DFT results

MoPd6Cu (P4/mmm, no. 123); DFT (r2SCAN); Im ε_inter at ħω = 0.5 eV: 77; Im ε_inter at ħω = 0.75 eV: 69; Im ε_inter at ħω = 1 eV: 64; Im ε_inter at ħω = 1.25 eV: 56; Im ε_inter at ħω = 1.5 eV: 69; Im ε_inter at ħω = 2 eV: 34
Fe5Rh (C2/m, no. 12); DFT (r2SCAN); closest Fe–Fe contact distance: 2.47 Å; shortest Fe–Rh bond length: 2.54 Å
Y8GeSi3Te4 (R-3m, no. 166); r2SCAN+rVV10; reflectivity for light of wavelength 450 nm: 33 %; reflectivity for light of wavelength 550 nm: 35 %; reflectivity for light of wavelength 633 nm: 39 %; reflectivity for light of wavelength 650 nm: 39 %
ZrNiRuGa (F-43m, no. 216); DFT (r2SCAN); Re(ε) at 633 nm: 8.7; Im(ε) at 633 nm: 19